PBEsol predicts that OsSnSe (Pmn21) has a mean atomic volume of 19 A^3/atom.
MACE-MPA-0+D3(BJ) (machine-learned potential) predicts that ordered Zr0.5Hf0.5O2 (Pnc2) has a mean atomic volume of 12 A^3/atom.